Calculated properties

We ran r2SCAN on the tin–vacancy complex (Sn_Hf–V_Hf) in monoclinic HfO2 (remark: Sn_Hf–v_Hf(-4) may not be converged; Sn_Hf–v_Hf can rearrange into a lower defect) and found that its lowest energy found relative to the nearest pair (charge -4, 4.54 Å apart) is 0.09 eV.